First-principles data

rhombohedral Sb2Te3 (R-3m), Hf on Sb's site, with the pure elements as reservoirs by rev-vdW-DF2 with HSE06 band edges (remark: an unsure finite-size correction; not checked against measurements) -> formation energy with Fermi level in mid gap -1.52 eV, most stable charge with Fermi level in mid gap 1 e
amorphous SiO2 surface with an OH density of 4.1 nm⁻², reaction [C4H12NSi]* + Ru(acac)2(CO)2 → [C4H12NSi]Ru(acac)2(CO)* + CO (Ru(acac)2(CO)2 = bis(acetylacetonato)dicarbonylruthenium) at a full inhibitor layer of bis(dimethylamino)dimethylsilane (bound by SiMe2(NMe2)2 + H* → SiC4H12N* + C2H7N; 2.1 per nm²), cell footprint 1.45 nm² by rev-vdW-DF2//r²SCAN+rVV10 (remark: not checked against measurements; one patch of a glass that a learned potential made; the slab has a lower form) -> transition-state energy (relative to the separated reactants) 1.58 eV, activation barrier (from the adsorbed state) 2.32 eV, reaction energy (from the separated reactants to the adsorbed products) 0.33 eV, reaction energy (from the separated reactants to the separated products) 0.50 eV
water-induced Ge–O bond scission in the SiGe-oxide model cluster GeF3-OSiH3 in aqueous media, extra explicit H2O: 3, medium: pure water, mechanism: associative by r²SCAN-D4/SMD//B3LYP-D4 (remark: this method missed its lab check) -> Gibbs energy of the reactant complex relative to the separated reactants (25 °C) 21.3 kJ/mol, Gibbs energy of the first intermediate relative to the separated reactants (adduct, 25 °C) -44.3 kJ/mol, Gibbs energy of the second transition state relative to the separated reactants (Ge-O forms, 25 °C) -30.9 kJ/mol, Gibbs energy of the second intermediate relative to the separated reactants (adduct, 25 °C) -60.9 kJ/mol, Gibbs energy of the third transition state relative to the separated reactants (2 H transfers, 25 °C) -39.8 kJ/mol, Gibbs energy of the third intermediate relative to the separated reactants (adduct, 25 °C) -42.1 kJ/mol
CoCp2 adsorbed on Si(111), with one H on each top Si atom, associative (non-dissociative) adsorption at 0.87 nm⁻² by HSE06-D3//r²SCAN+rVV10 (remark: not checked against measurements; the gap nearly closes, so it's sensitive to the cell and method) -> adsorption energy (negative if bound) -0.47 eV
monoclinic P21/c ZrO2 with 6.25% cation-site Pb doping and 3.12% of O sites vacant for charge compensation, fully relaxed, single Zr30Pb2O62 SQS by r²SCAN+rVV10 -> density 6.076 g/cm³, effective polar phonon frequency 330 cm-1
a-In-Ga-Zn-O (In:Ga:Zn = 1:1:2) containing an F_i defect, fluoride site at q = -1, bond lengths F–Ga 1.90 Å and F–In 2.22 Å, E_F at the CBM, referenced to ½F2 by HISS (remark: a learned potential made the glass; not checked against measurements; one site in one model; includes a lasting rearrangement of the glass) -> formation energy (charge -1) -3.56 eV
pristine Pt(111), reaction aniline → NHPh* + H* (by N-H scission), cell footprint 1.07 nm² by r²SCAN+rVV10 (remark: not checked against measurements; its electronic state is in doubt) -> reaction energy (from the separated reactants to the adsorbed products) -2.05 eV
single Zn adatom on 1 ML pseudomorphic Zn/Cu(100) by transition-state theory on r²SCAN+rVV10 (remark: not checked against measurements; the added element's arrangement is assumed; the prefactor is assumed, and may be tenfold off) -> rate per path of exchange with a surface atom (25 °C) 6e+10 s⁻¹, rate per path of exchange with a surface atom (100 °C) 1.4e+11 s⁻¹